Simulation summary

C$_{12}$H$_{8}$N$_{2}$Te$_{4}$ (#2), pressurized to 2 GPa
functional: MS1
electronic density of states near the Fermi level (within about 0.4 eV): 0.078 states/eV per atom

HfTa2VS8 (P2/m)
functional: rVV10
electronic density of states near the Fermi level (within about 0.4 eV): 0.456 states/eV per atom
spin polarisation near the Fermi level: 34.31 %
maximum spin magnetic moment on a single atom: 1.466 Bohr magnetons

SnSiMn$_{6}$Ge$_{4}$ (#191)
functional: r²SCAN
remark: doubtful
electronic density of states near the Fermi level (within about 0.4 eV): 0.368 states/eV per atom

Sc$_{3}$GeN$_{2}$ (#194), pressurized to 6 GPa
functional: HSE
electronic density of states near the Fermi level (within about 0.4 eV): 0.146 states/eV per atom

InSb (#63), pressurized to 4 GPa
functional: BEEF-vdW
electronic density of states near the Fermi level (within about 0.4 eV): 0.357 states/eV per atom

HfNb3O8 (R-3m), -1% biaxial strain in the (0001) plane
functional: DFT-LDA
electronic density of states near the Fermi level (within about 0.4 eV): 0.862 states/eV per atom

TiZr$_{3}$Sb$_{2}$As$_{2}$ (#156), P3m1 site ordering, fraction of unlike pairs = 20%
functional: r²SCAN
electronic density of states near the Fermi level (within about 0.4 eV): 0.368 states/eV per atom

Y2LuZn6Al6 (Fmmm)
functional: HISS
electronic density of states near the Fermi level (within about 0.4 eV): 0.202 states/eV per atom

Al$_{2}$BN$_{2}$Sb (#156)
functional: GGA-PBEsol
electronic density of states near the Fermi level (within about 0.4 eV): 0.116 states/eV per atom

AlNiCoTi (#131)
functional: GGA-PBEsol
electronic density of states near the Fermi level (within about 0.4 eV): 0.813 states/eV per atom
ΔE relative to the F-43m configuration: 84.07 meV atom⁻¹

BiCrS$_{4}$, free-standing 2D crystal
functional: GGA-PBEsol
electronic density of states near the Fermi level (within about 0.4 eV): 0.608 states/eV per atom
spin polarisation near the Fermi level: 37.69 %
maximum spin magnetic moment on a single atom: 2.147 Bohr magnetons

Al$_{6}$Hf$_{10}$N (#162), lattice parameters set to Hf$_{10}$Ga$_{6}$N values
functional: MS-B86bl
electronic density of states near the Fermi level (within about 0.4 eV): 0.709 states/eV per atom